Computed values

At the r2SCAN on an unrelaxed geometry taken from a crystal level, gaseous Ni(C12H28NP2Se)2 (C12H28NP2Se has SMILES CC(C)P(N=P([Se-])(C(C)C)C(C)C)C(C)C) (from the crystal with space group P21/c, 2 formula units per primitive cell) shows an energy of the S = 1 state relative to the S = 0 state of 129 kJ/mol.
At the r2SCAN on an unrelaxed geometry taken from a crystal level, gaseous Ti(C10H19BN)Cl3 (from the crystal with space group P21/c, 4 formula units per primitive cell) shows an energy of the S = 1 state relative to the S = 0 state of 185 kJ/mol.
According to r2SCAN on an unrelaxed geometry taken from a crystal, gaseous Ti2(C3H9NSi)2(C5H4Me)2Cl2 (C3H9NSi has SMILES C[Si](C)(C)[N-2]) (from the crystal with space group P-421c, 4 formula units per primitive cell) has an energy of the S = 1 state relative to the S = 0 state of 200 kJ/mol, an energy of the S = 2 state relative to the S = 0 state of 524 kJ/mol and an energy of the S = 3 state relative to the S = 0 state of 929 kJ/mol.
According to r2SCAN on an unrelaxed geometry taken from a crystal, gaseous Mo(iPr-amd)(C5Me5)(NtBu) (from the crystal with space group P212121, 4 formula units per primitive cell) has an energy of the S = 1 state relative to the S = 0 state of 170 kJ/mol.